Calculated properties

Crystal  Space group  Case  Method  Calculated band gap [eV]  experiment
RhCuAg3  Cm  -  DFT-r2SCAN  0.0  -
2H-Si  -  (11-20) biaxial strain, ε = -2%  SCC-DFTB (tight binding)  1.5  unstrained Si (4H, P63/mmc): optical gap = 1.2 eV (single crystal)
CaWO3  R-3c  -  DFT-r2SCAN  0.0  -
LaAuSe2  Pnnm  -  TPSSh  2.2  -
MnSTe  F-43m  -  vdW-DF-C09  0.0  -
C2H3AgClN  P2_1/m  -  HSE06+D3(BJ)  4.5  -
CaCu2Au3  P6/mmm  in the unit cell of CaCu2Zn3  DFT-PBEsol  0.0  -
GaAlS3  R32  -  r2SCAN0  3.2  -
Sc2MoAl2Ga  C2/m  -  DFT-HSE06  0.0  -
MgMoN2  P63/mmc  +6.75% shear strain between [0001] and [11-20]  PBE0-1/3  2.3  -
Zn4SSe3  P3m1  -  DFT-HSE06  2.4  -
GeSi3  Pmmn  -1.5% biaxial strain in the (001) plane  MN12-SX  0.9  -